Simulation summary

At the HSE06 level, orthorhombic Ni5Ta (#65) (lattice fixed to that of VNi5) shows a density of states N(E) averaged over approximately E_F ± 0.2 eV of 0.413 states/eV per atom.

According to PBEsol+SOC, cubic AgNi4Sc (#216) has a density of states N(E) averaged over approximately E_F ± 0.2 eV of 1.069 states/eV per atom.